Computed values

Calculations on a substrate-free layer, 1.95 nm thick, parallel to the (001) plane of tungsten disilicide [I4/mmm, No. 139] (15 atomic layers thick, terminated on each side by Si 1.29 Å above the next W plane before relaxation, current in the [110] direction at 300 K) with r²SCAN (remark: not checked against measurements) yield a ballistic conductance divided by width (Gb/W) of 5.56 G₀/nm, a Sharvin conductance per unit area of 0.221 ×10¹⁵ S/m², a ballistic conductance per unit area normalised by its bulk value of 1.68 and a conductivity ratio σ/σ_bulk assuming equal, constant relaxation times of 1.37. Calculations on an In atom (neighbours O at 2.11, 2.15, 2.16, 2.17, 2.25 and 2.29 Å; nearest metal Zn at 2.95 Å) in amorphous In-Ga-Zn oxide (In:Ga:Zn = 5:1:6) (defect-free, quenched sample 2) with HSE06 ΔSCF on r²SCAN geometries (remark: not checked against measurements; a learned potential made the glass) yield a ΔEB(In 3d) with respect to the pristine-film In average of -0.08 eV. With r²SCAN+rVV10, we obtain for the reaction HfCp(NMe2)3 → Hf(C5H5)(NMe2)2* + NMe2* (HfCp(NMe2)3 = (cyclopentadienyl)tris(dimethylamido)hafnium) at a full inhibitor layer of benzaldehyde (bound by benzaldehyde → C7H5O* + ½ H2; 2.5 per nm²), less one molecule per cell, on clean Ru(0001) surface (surface cell area 1.57 nm²) (remark: not checked against measurements) an apparent activation energy relative to the separated reactants of 0.75 eV, a barrier height measured from the adsorbed state of 1.95 eV, a transition-state energy difference between the inhibited and uninhibited surfaces (inhibited − uninhibited, each at its best site) of 3.24 eV and a ΔE, separated reactants → adsorbed products of 0.21 eV. Calculations on Si nitride Si-N scission by H2SO4 (Si(NH2)3-N(SiH3)2 cluster, aqueous phase) (3 extra explicit H2O, [preassociated etchant] = 1 M, associative alternative to the lowest-energy path found) with PBE0-D3(BJ)/SMD//B3LYP-D4 (remark: this method missed its lab check; ωB97M-V's Si-N barriers are far below those from measured etch rates) yield an effective activation Gibbs energy at 25 °C (maximum rise above the lowest preceding minimum, reactants included) of 76.5 kJ mol⁻¹. Calculations on wurtzite Al0.67Sc0.33N alloyed with La at 8.33% of the cation sites ((0001) film, in-plane biaxial strain 0%, a single quasi-random Al28Sc16La4N48 configuration) with r²SCAN+rVV10 yield an average Bader charge of Al of 2.48 e, an average Bader charge of Sc of 1.88 e, an average Bader charge of La of 1.79 e and an average Bader charge of N of -2.22 e. Calculations on the gas-phase ion-pair formation e⁻ + MoCp2Br2 → MoCpBr2⁺ + Cp⁻ + e⁻ with PBE0-D3(BJ)//ωB97X-D3(BJ) (remark: not checked against measurements) yield a thermodynamic threshold (T = 0 K) of 7.99 eV. Calculations on a Ga atom (neighbours O at 1.84, 1.85 and 1.86 Å; H at 1.61 Å; nearest metal In at 3.03 Å; 1.61 Å from the defect) at an O vacancy holding two H (charge 0; as two H on metals; the missing O was bonded to 1 In, 1 Ga and 2 Zn; nearest metals Ga at 1.9 Å, Zn at 2.1 Å, Zn at 2.1 Å, In at 2.4 Å and Zn at 3.3 Å) in amorphous 2:1:3 indium-gallium-zinc oxide with LAK on r²SCAN geometries (remark: such values missed their lab check; a learned potential made the glass) yield a ⁷¹Ga quadrupole coupling constant (C_Q) of 14.4 MHz and an asymmetry ηQ of the quadrupole coupling tensor of 0.73. With optB88-vdW//rev-vdW-DF2, we obtain for PH adsorbed on Ni/Si-terminated NiSi(111) (remark: the same calculation in rev-vdW-DF2 missed its lab check) a formation energy (reference species: PH3(g), H2(g)) of -0.86 eV. With GGA-PBEsol, we obtain for the band of the antisymmetric C-H stretch of CH3 bonded to C (12 modes per cell) at the reacting site after the step O-H* + Mo(NtBu)2(NMe2)2 → O-Mo(NtBu)2(NMe2)* + HNMe2 on hydroxylated α-cristobalite SiO2(101) (single silanols, 4.9 OH/nm²) (1.6 nm² surface cell) (remark: the product may have lower forms) a d_avg of the bonds involved in the stretching mode of 1.103 angstrom. With r²SCAN, we obtain for the (21-32) twin boundary in WC-type MoP a site-to-nucleus distance of the largest interstitial site of 2.14 angstrom. With RPBE//rev-vdW-DF2, we obtain for the reaction Al(acac)Cl2* → AlCl2* + acac* on Al/Co-terminated CoAl(110) (acac: acetylacetonate) (remark: this method puts whole depositions too far uphill) a reaction energy for separately adsorbed reactants and products of 0.44 eV. With r²SCAN+rVV10, we obtain for the band of the bend of SiH bonded to three Si (4 modes per cell) at the reacting site before the step Cl* + H* → HCl(g) (at two bonded surface atoms (Ge-Cl and Ge-H)) on otherwise H-covered Si(110) (1.3 nm² cell) a harmonic wavenumber of the lowest mode in the band of 611 1/cm and a position of the band's highest-lying mode in the harmonic approximation of 639 1/cm. Calculations on Ru incorporated on the Zr sublattice in zirconium diboride [P6/mmm, No. 191] (element-rich limits at μi = μi(pure element) or where a vacancy formation energy reaches zero, other compounds neglected) with optB86b-vdW on r²SCAN geometries (remark: not checked against measurements; may not be converged with the cell's size) yield an E_sol(Ru), Zr-rich, μ_Ru = E_bulk(Ru) of 4.47 eV and an E_sol(Ru), B-rich, μ_Ru = E_bulk(Ru) of 1.31 eV. Calculations on polar orthorhombic (Pca2_1) ZrO2, Ta on 12.5% of cation sites, compensating cation vacancies on 3.12% of cation sites (fully relaxed Zr27Ta4O64 supercell, one special quasi-random structure) with r²SCAN+rVV10 yield a volume per cation of 33.47 Å^3 and an average anion off-centring along the polar direction, relative to the fluorite sites of 0.288 angstrom. With PBEsol ΔSCF on HSE06 geometries, we obtain for an Al atom (bonded to 4 O at 1.70 to 1.93 Å; 2.6 Å from the defect's centre; 3.0 Å into the amorphous Al2O3 from the interface) at an O vacancy (charge +2; 0.6 Å into the amorphous Al2O3 from the interface) in a stack of amorphous Al2O3 on an amorphous SiO2 substrate (remark: atoms' shifts narrowly missed their lab check; one small model of the interface; the frozen core made Al's shifts 12% off in test molecules) a ΔBE(Al 2p) vs. the interior mean of defect-free amorphous Al2O3 of 1.31 eV, an Al 2p ΔBE (initial-state part, ref. mean BE inside a-Al2O3 without the defect) of 1.23 eV and a core-hole screening part of the aluminum 2p XPS peak shift from the mean position inside the defect-free amorphous Al2O3 layer of 0.08 eV. Calculations on the product complex of the gas-phase protolysis Ir(MeCp)(chd) + HI → Ir(chd)I + MeCpH (singlet; MeCpH: 1-methylcyclopentadiene, chd: 1,3-cyclohexadiene) with ωB97M-V//ωB97X-D3(BJ) (remark: not checked against measurements) yield a ΔH(298 K) relative to separated reactants of -56.0 kJ mol⁻¹. With r²SCAN on r²SCAN+rVV10 geometries, we obtain for a surface Co atom (bonded to H and 9 Co, and to Si of the adsorbate; 0.1 Å above the adsorbate-free surface's top heavy atom; one of 4 alike) beside reacted Si2H6 (split into H4Si2 (on Co) and 2 × H (on Co)) on clean Co(0001) surface (surface coverage 1.19 nm⁻²) (remark: other products may be lower) a Bader charge on Co in the ground state of -0.01 e, a Bader charge of Co with the core hole (hole charge included) of -0.09 e, a ground-state μ_spin(Co) of 1.60 Bohr magnetons, a local spin magnetic moment on Co in the core-hole state of 0.40 Bohr magnetons and an initial-state Co 2p3/2 CLS range over like atoms (max − min) of 0.08 eV. Calculations on the reaction Al(C2H5)3* + RhCl3* → Al(C2H5)3Cl* + RhCl2* on Al/Rh-terminated RhAl(110) with harmonic transition-state theory on r²SCAN+rVV10//rev-vdW-DF2 (remark: the same calculation in rev-vdW-DF2 missed its lab check on barriers; only an estimate, as no saddle converged) yield a 200 °C forward rate constant per site at unit coverages, log10(k/s⁻¹) of 4.5, a 300 °C forward rate constant per site at unit coverages, log10(k/s⁻¹) of 5.6, a 400 °C forward rate constant per site at unit coverages, log10(k/s⁻¹) of 6.4 and a 300 °C reverse rate constant per site at unit coverages, log10(k/s⁻¹) of 3.8. Calculations on the etch step (*Ge)(*Si)SiH2 + H(g) → (*Ge)SiH3 + *Si• (H• breaking the Si-Si back bond; once the site has reacted with 1 H2) on Si0.5Ge0.5(100)-(2×1), with one H on each dimer atom (at a site with one Si that starts bonded to H at 1.49, H at 1.49, Si at 2.35 and Ge at 2.39 Å, whose 2.35 Å bond breaks, 1.22 nm² cell) with r²SCAN+rVV10 (remark: one random arrangement of the alloy) yield a r(Si–H) (newly formed bond, product) of 1.49 angstrom. Calculations on an O atom (bonded to H and C, and to Hf of the surface; donating an H bond to O) of intact adsorbed CF3COOH on surface-hydroxylated m-HfO2(-111) (2.3 OH_t and 2.3 OH_br per nm²) (surface coverage 0.76 nm⁻²) with HSE06 ΔSCF on r²SCAN+rVV10 geometries (remark: its lab check passed, but had no case like this; at best metastable, as a reacted form is lower; a bond of the surface opens) yield an O 1s binding energy (referenced to the vacuum level of the adsorbate-free surface, calibrated to one measured line) of 537.66 eV and an O 1s core-level shift with respect to the substrate line of 2.47 eV. With LDA, we obtain for polar orthorhombic (Pca21) HfO2 with La on 6.25% of the cation sites and Mo on 3.12% of the cation sites (stress-free, one quasi-random Hf29La2MoO64 cell) (remark: not checked against measurements) a bulk modulus K (VRH) of 220 GPa and a shear modulus (Voigt–Reuss–Hill average) of 108 GPa. Calculations on a substrate-free layer, 2.99 nm thick, parallel to the (110) plane of titanium nitride [Fm-3m, No. 225] (20-layer slab) with r²SCAN (remark: not checked against measurements) yield an energy per atom relative to the bulk crystal at 0 K of 0.117 eV atom⁻¹ and a surface excess energy based on nominal area at 0 K of 2.95 J/m². With LAK on r²SCAN geometries, we obtain for an O atom (bonded to 1 Ga and 3 Zn; 3.09 Å from the defect) at an O vacancy (charge +2; the missing O was bonded to 4 Zn; nearest metals Zn at 1.9 Å, Zn at 2.4 Å, Zn at 2.7 Å, Zn at 2.8 Å and Ga at 3.1 Å) in amorphous Ga-Zn-O with Ga:Zn = 1:5 (remark: such values missed their lab check; a learned potential made the glass; includes a lasting rearrangement of the glass) a nuclear quadrupole coupling constant C_Q of ¹⁷O of 1.94 MHz. Calculations on an In atom (bonded to 6 O at 2.13 to 2.27 Å) in amorphous 3:1:1 indium-gallium-zinc oxide (defect-free, melt-quenched sample 3) with r²SCAN with semicore states (remark: such values missed their lab check, which had only other elements; a learned potential made the glass) yield a C_Q(¹¹⁵In) of -106 MHz. Calculations on the reaction [Al(C4H4O6)(H2O)4]⁺ ⇌ [Al(C4H3O6)(H2O)3] + H2O + H⁺ in aqueous solution (ligand, in any protonation state: L-tartrate) with ωB97M-V/SMD//B3LYP-D4 with no outer waters and a literature proton hydration energy (remark: this method missed its lab check; the method's mean absolute error on like measurements is 4.1 log units) yield a negative base-10 logarithm of the acid dissociation constant at 25 °C of -1.8 and a standard Gibbs free energy change for the reaction at 25 °C of -10.0 kJ mol⁻¹. With r²SCAN+rVV10, we obtain for the nonpolar orthorhombic Pbcn polymorph of Hf0.5Zr0.5O2 at an Ti cation fraction of 12.5% (fully relaxed Hf14Zr14Ti4O64 supercell, one special quasi-random structure) an ECN(Ti) of 5.6, an average first-shell bond length of Ti of 1.964 angstrom, an ECN(Hf) of 5.8, an average first-shell bond length of Hf of 2.077 angstrom, an ECN(Zr) of 5.8 and an average first-shell bond length of Zr of 2.094 angstrom. Calculations on a Ga atom (neighbours O at 1.81, 1.87, 1.90 and 1.93 Å; nearest metal Zn at 2.94 Å; 3.75 Å from the defect) at an O vacancy (charge +2; the missing O was bonded to 1 In and 2 Ga; nearest metals In at 2.0 Å, Ga at 2.7 Å, Ga at 3.0 Å, Ga at 3.2 Å and Ga at 3.7 Å) in low-density non-crystalline InGaZnO4 (mass density 4.75 g/cm³) with r²SCAN ΔSCF (remark: not checked against measurements; a learned potential made the glass; includes a lasting rearrangement of the glass; without the cell's charged background, about 0.2 eV higher per unit of positive charge) yield a ΔEB(Ga 2p) with respect to the pristine-film Ga average of 0.02 eV. Calculations on the reaction MoO2Cl2 → MoO2Cl* + Cl* at a full inhibitor layer of butylphosphonic acid (bound by BuPO3H2 → PC4H10O3* + ½ H2; 5.9 per nm²), less one molecule per cell, on clean Mo(110) surface (cell footprint 1.54 nm², gas pressure set to 10 Pa) with transition-state theory on rev-vdW-DF2//r²SCAN+rVV10 (remark: not checked against measurements; from a constrained structure, not a true saddle; its electronic state is in doubt; other bonds change too; the adsorbed precursor is ionized, so this holds only at about one per cell; the product can fall back, so it assumes a further step that takes 1 s; the reference layer relaxed to a lower form; the top may be a constrained point on the way into the layer; with estimated vibrations) yield a log10 of the site-normalised net rate (s⁻¹) at 250 °C, parallel reactions not considered of -10.0, a log10 of the site-normalised net rate (s⁻¹) at 400 °C, parallel reactions not considered of -8.7 and a log10 of the site-normalised net rate (s⁻¹) at 550 °C, parallel reactions not considered of -9.6. With LDA, we obtain for polar orthorhombic (Pca21) ZrO2 with Nd on 6.25% of the cation sites and compensating vacancies on 1.56% of the O sites ((111) film at 0% biaxial strain, one quasi-random Zr30Nd2O63 cell) (remark: not checked against measurements; 4f levels left out) a computed band-gap energy (counting any defect levels) of 3.3 eV. With transition-state theory on HSE06-D3(BJ)//r²SCAN+rVV10, we obtain for the reaction O-H* + Ru(C6H6)(chd) → O-Ru(C6H6)(chd·H)* (Ru(C6H6)(chd) = (benzene)(1,3-cyclohexadiene)ruthenium) on OH-terminated a-WO3 (4.1 OH/nm²) as a model for tungsten native oxide (cell footprint 1.46 nm², gas pressure set to 10 Pa) (remark: r2SCAN+rVV10 missed its lab check on sticking probabilities; a lower path may exist; one patch of a glass that a learned potential made; the saddle may be that of another motion) a kB T² d ln k/dT for the reaction from the adsorbed state at 250 °C of 0.04 eV, a log10 of the rate constant from the adsorbed state in s⁻¹ at 250 °C of 12.3, a log10 of the reverse rate constant in s⁻¹ at 250 °C of 10.5 and a log₁₀ of the forward reaction rate per surface site (s⁻¹) at 250 °C, back reaction ignored of 4.1. With r²SCAN+SOC, we obtain for AuIn2 [Fm-3m] (remark: not checked against measurements) a dimensionless electron–phonon coupling λel-ph of 0.407, a transport e-ph coupling strength λtr of 0.381 and a logarithmically averaged phonon energy ħω_log of 8.36 meV. Calculations on an In atom (neighbours O at 2.05, 2.13, 2.14 and 2.17 Å; H at 1.85 and 2.41 Å; nearest metal Zn at 3.17 Å; 1.85 Å from the defect) at an O vacancy holding two H (charge +1; as two H on metals; the missing O was bonded to 3 In and 1 Zn; nearest metals In at 2.2 Å, In at 2.2 Å, In at 2.5 Å, Zn at 2.6 Å and In at 3.3 Å) in amorphous In-Zn-O with In:Zn = 2:1 with r²SCAN (remark: a learned potential made the glass; the structure isn't a minimum in HSE06; this method's Ga and In couplings were 30 to 70% too small in two measured radicals; the isotropic part lacks core polarization; this form is never the stable one in HSE06) yield a ¹¹⁵In isotropic hyperfine coupling constant of -104 MHz, a ¹¹⁵In hyperfine interaction along the principal axis of weakest coupling of -100 MHz, a ¹¹⁵In HFCC (intermediate-magnitude principal component) of -105 MHz and a largest-magnitude principal value of the ¹¹⁵In hyperfine tensor of -107 MHz.